Computed values

S vacancy near the interface of a-HfO2 on ML WS2, depth 1.5 Å in the WS2 monolayer from interface 2, 3 W neighbours by r²SCAN+rVV10 (remark: one site in one model; the same calculation in HSE06 missed its lab check) → (0/-1) charge transition level above the VBM of monolayer WS2 1.35 eV